DFT results

Formula; Case; Functional; Remark; Shortest distance from the molecule's C to the surface's Co [Å]; Shortest distance from the molecule's Ru to the surface's Co [Å]; Shortest distance from the molecule's O to the surface's Co [Å]; Elongation of the molecule's most stretched Ru-O bond on adsorption [%]; Net Bader charge of the adsorbed molecule [e]
clean Co(0001) surface; bis(acetylacetonato)dicarbonylruthenium adsorbed, supercell area of 1.47 nm²; r2SCAN+rVV10; "crowded by its periodic images; the adsorbed molecule has a nearly broken bond"; 1.96; 2.59; 2.04; 110; -2.01